Calculated properties

Crystal	Case	Theory	Remark	ΔE_TS (vs. separated reactants) [eV]	Change in transition-state energy due to the inhibitor (inhibited − uninhibited, most favorable site on each) [eV]
OH-terminated amorphous SiO2 (4.1 OH nm⁻²)	reaction O-H* + Ru(EtCp)(dmpd) → O-Ru(EtCp)* + Hdmpd (Ru(EtCp)(dmpd) = (2,4-dimethylpentadienyl)(ethylcyclopentadienyl)ruthenium) at a full inhibitor layer of (dimethylamino)trimethylsilane (bound by SiMe3(NMe2) + H* → SiC3H9* + C2H7N; 2.8 per nm²), less one molecule per cell,, in-plane cell area 1.45 nm²	HSE06-D3(BJ)//r2SCAN+rVV10	not checked against measurements; one patch of a glass that a learned potential made; the slab has a lower form; the top may be a constrained point on the way into the layer	1.15	1.71